Calculated properties

scalar-relativistic r²SCAN run on isolated neutral H–Ta atom pair, pair energy minus the sum of the isolated-atom energies, lowest state found (remark: not checked against measurements; lacks spin-orbit coupling, which matters here) finished: V(r = 0.45 Å) = 173.6 eV, V(r = 0.5 Å) = 128.0 eV, V(r = 0.6 Å) = 72.14 eV, V(r = 0.7 Å) = 41.98 eV, V(r = 0.8 Å) = 24.92 eV, V(r = 0.9 Å) = 14.73 eV
scalar-relativistic Hartree-Fock run on an isolated pair of neutral H and Hg atoms, lowest electronic state found, relative to the separate atoms (remark: not checked against measurements) finished: V(r = 0.7 Å) = 45.60 eV, V(r = 0.8 Å) = 27.32 eV, V(r = 0.9 Å) = 16.57 eV, V(r = 1 Å) = 9.999 eV, V(r = 1.1 Å) = 5.897 eV, V(r = 1.2 Å) = 3.322 eV
scalar-relativistic r²SCAN run on neutral N atom interacting with a second neutral N atom in vacuum, pair energy minus the sum of the isolated-atom energies, lowest state found (remark: not checked against measurements) finished: V(r = 0.25 Å) = 760.9 eV, V(r = 0.3 Å) = 519.4 eV, V(r = 0.35 Å) = 374.2 eV, V(r = 0.4 Å) = 273.9 eV, V(r = 0.45 Å) = 197.1 eV, V(r = 0.5 Å) = 138.5 eV
scalar-relativistic Hartree-Fock run on isolated neutral Cu–Sn atom pair, pair energy minus the sum of the isolated-atom energies, lowest state found (remark: not checked against measurements) finished: V(r = 2.2 Å) = 0.190 eV
scalar-relativistic ωB97M-V run on isolated neutral K–Tl atom pair, pair energy minus the sum of the isolated-atom energies, lowest state found (remark: not checked against measurements; lacks spin-orbit coupling, which matters here) finished: V(r = 1 Å) = 179.3 eV, V(r = 1.1 Å) = 120.4 eV, V(r = 1.2 Å) = 82.22 eV, V(r = 1.3 Å) = 56.86 eV, V(r = 1.4 Å) = 39.70 eV, V(r = 1.5 Å) = 27.95 eV
scalar-relativistic ωB97M-V run on isolated neutral H–Sr atom pair, pair energy minus the sum of the isolated-atom energies, lowest state found (remark: not checked against measurements) finished: V(r = 0.05 Å) = 7320.8 eV, V(r = 0.07 Å) = 4588.6 eV, V(r = 0.1 Å) = 2695.7 eV, V(r = 0.125 Å) = 1879.5 eV, V(r = 0.15 Å) = 1367.7 eV, V(r = 0.2 Å) = 790.5 eV
scalar-relativistic CCSD(T) run on an isolated pair of neutral F and Ru atoms, lowest electronic state found, relative to the separate atoms (remark: not checked against measurements) finished: V(r = 0.3 Å) = 3036.3 eV, V(r = 0.35 Å) = 2067.2 eV, V(r = 0.4 Å) = 1466.5 eV, V(r = 0.45 Å) = 1071.6 eV, V(r = 0.5 Å) = 790.9 eV, V(r = 0.6 Å) = 425.4 eV
scalar-relativistic ωB97M-V run on isolated neutral Li–Ba atom pair, pair energy minus the sum of the isolated-atom energies, lowest state found (remark: not checked against measurements) finished: V(r = 2.4 Å) = 1.141 eV, V(r = 2.6 Å) = 0.737 eV, V(r = 2.8 Å) = 0.310 eV, V(r = 3 Å) = -0.001 eV
scalar-relativistic ωB97M-V run on an isolated pair of neutral Mg and Kr atoms, lowest electronic state found, relative to the separate atoms (remark: not checked against measurements) finished: V(r = 0.5 Å) = 907.9 eV, V(r = 0.6 Å) = 530.5 eV, V(r = 0.7 Å) = 313.4 eV, V(r = 0.8 Å) = 194.5 eV, V(r = 0.9 Å) = 128.0 eV, V(r = 1 Å) = 88.37 eV
scalar-relativistic CCSD(T) run on an isolated pair of neutral Ne and Mg atoms, lowest electronic state found, relative to the separate atoms (remark: not checked against measurements) finished: V(r = 1.4 Å) = 4.983 eV, V(r = 1.5 Å) = 3.347 eV, V(r = 1.6 Å) = 2.344 eV, V(r = 1.8 Å) = 1.302 eV, V(r = 2 Å) = 0.817 eV, V(r = 2.2 Å) = 0.541 eV
scalar-relativistic ωB97M-V run on isolated neutral Fe–Sb atom pair, pair energy minus the sum of the isolated-atom energies, lowest state found (remark: not checked against measurements) finished: V(r = 1.3 Å) = 43.82 eV, V(r = 1.4 Å) = 28.55 eV, V(r = 1.5 Å) = 18.25 eV, V(r = 1.6 Å) = 11.30 eV, V(r = 1.8 Å) = 3.754 eV, V(r = 2 Å) = 0.508 eV
scalar-relativistic PBE0 run on isolated neutral Cl–V atom pair, pair energy minus the sum of the isolated-atom energies, lowest state found (remark: not checked against measurements) finished: V(r = 1.1 Å) = 45.82 eV, V(r = 1.2 Å) = 29.32 eV, V(r = 1.3 Å) = 18.11 eV, V(r = 1.4 Å) = 10.53 eV, V(r = 1.5 Å) = 5.384 eV, V(r = 1.6 Å) = 1.762 eV
scalar-relativistic LDA run on isolated neutral Ru–Cs atom pair, pair energy minus the sum of the isolated-atom energies, lowest state found (remark: not checked against measurements) finished: V(r = 0.35 Å) = 8968.4 eV, V(r = 0.4 Å) = 6194.9 eV, V(r = 0.45 Å) = 4474.7 eV, V(r = 0.5 Å) = 3318.8 eV, V(r = 0.6 Å) = 1883.3 eV, V(r = 0.7 Å) = 1086.6 eV
scalar-relativistic Hartree-Fock run on isolated neutral Na–Si atom pair, pair energy minus the sum of the isolated-atom energies, lowest state found (remark: not checked against measurements) finished: V(r = 0.1 Å) = 11461.1 eV, V(r = 0.125 Å) = 8052.1 eV, V(r = 0.15 Å) = 5952.4 eV, V(r = 0.2 Å) = 3542.3 eV, V(r = 0.25 Å) = 2239.8 eV, V(r = 0.3 Å) = 1483.4 eV
scalar-relativistic Hartree-Fock run on isolated neutral Sc–Ni atom pair, pair energy minus the sum of the isolated-atom energies, lowest state found (remark: not checked against measurements) finished: V(r = 0.5 Å) = 1075.9 eV, V(r = 0.6 Å) = 550.1 eV, V(r = 0.7 Å) = 298.5 eV, V(r = 0.8 Å) = 173.3 eV, V(r = 0.9 Å) = 106.0 eV, V(r = 1 Å) = 66.63 eV
scalar-relativistic MP2 run on an isolated pair of neutral V and Os atoms, lowest electronic state found, relative to the separate atoms (remark: not checked against measurements; lacks spin-orbit coupling, which matters here; less sure, as one determinant describes the pair poorly; far from CCSD(T), as second order isn't enough) finished: V(r = 1.8 Å) = -5.562 eV